{"compound": "PdAsO4·H2O", "space_group": "C2/c", "method": "r2SCAN", "magnetic moment [μB per atom]": 0.00}
{"compound": "orthorhombic RhZr", "space_group": "Cmcm", "method": "r2SCAN", "reflectance (450 nm) [%]": 50, "reflectance (550 nm) [%]": 53, "reflectance (633 nm) [%]": 55, "reflectance (650 nm) [%]": 56}
{"compound": "VNiRuAl", "space_group": "F-43m", "method": "r2SCAN", "magnetic moment [μB per atom]": 0.50}
{"compound": "tetragonal Bi3Ba5O", "space_group": "I4/mcm", "method": "r2SCAN+rVV10", "mean Bader basin volume (Ba) [Å³]": 30.9, "mean Bader basin volume (Bi) [Å³]": 57.2, "mean Bader basin volume (O) [Å³]": 18.7}